Computed values

crystal  symmetry  theory  result
K2PbZn2S4  C2/m  r2SCAN+rVV10 shifted to the HSE06 gap  calculated onset energy in excess of the band gap E_g 0.87 eV; absorption threshold for vertical transitions at α = 10 μm⁻¹ 3.84 eV; direct absorption coefficient at 589 nm 0.00 per μm; photovoltaic efficiency limit of a 0.5 μm film from direct optical transitions 3.3 %
CsRhH4  C2/c  r2SCAN shifted to the HSE06 gap  calculated onset energy in excess of the band gap E_g 0.00 eV; absorption threshold for vertical transitions at α = 10 μm⁻¹ 2.46 eV; direct absorption coefficient at 589 nm 0.00 per μm; photovoltaic efficiency limit of a 0.5 μm film from direct optical transitions 15.8 %
RbRhTeO6  P312  r2SCAN shifted to the HSE06 gap  calculated onset energy in excess of the band gap E_g 0.10 eV; absorption threshold for vertical transitions at α = 10 μm⁻¹ 1.89 eV; photovoltaic efficiency limit of a 0.5 μm film from direct optical transitions 24.1 %
LiPd(IO3)4  P-1  r2SCAN+rVV10 shifted to the HSE06 gap  calculated onset energy in excess of the band gap E_g 0.04 eV; absorption threshold for vertical transitions at α = 10 μm⁻¹ 3.58 eV; direct absorption coefficient at 589 nm 0.00 per μm; photovoltaic efficiency limit of a 0.5 μm film from direct optical transitions 11.7 %
La2Hf2O5Te2  I4/mmm  r2SCAN shifted to the HSE06 gap + SOC  calculated onset energy in excess of the band gap E_g 0.16 eV; absorption threshold for vertical transitions at α = 10 μm⁻¹ 3.25 eV; direct absorption coefficient at 589 nm 2.2 per μm; photovoltaic efficiency limit of a 0.5 μm film from direct optical transitions 21.5 %
Rb2KAg3As2  R-3m  r2SCAN+rVV10 shifted to the HSE06 gap  calculated onset energy in excess of the band gap E_g 0.03 eV; absorption threshold for vertical transitions at α = 10 μm⁻¹ 2.40 eV; direct absorption coefficient at 589 nm 4.7 per μm; photovoltaic efficiency limit of a 0.5 μm film from direct optical transitions 23.6 %
BiCu2AlS4  I-42m  r2SCAN shifted to the HSE06 gap  calculated onset energy in excess of the band gap E_g 0.61 eV; absorption threshold for vertical transitions at α = 10 μm⁻¹ 2.54 eV; direct absorption coefficient at 589 nm 3.4 per μm; photovoltaic efficiency limit of a 0.5 μm film from direct optical transitions 16.3 %
CsRbInBr3  Cmmm  r2SCAN+rVV10 shifted to the HSE06 gap  calculated onset energy in excess of the band gap E_g 0.39 eV; absorption threshold for vertical transitions at α = 10 μm⁻¹ 3.63 eV; direct absorption coefficient at 589 nm 5.6 per μm; photovoltaic efficiency limit of a 0.5 μm film from direct optical transitions 21.3 %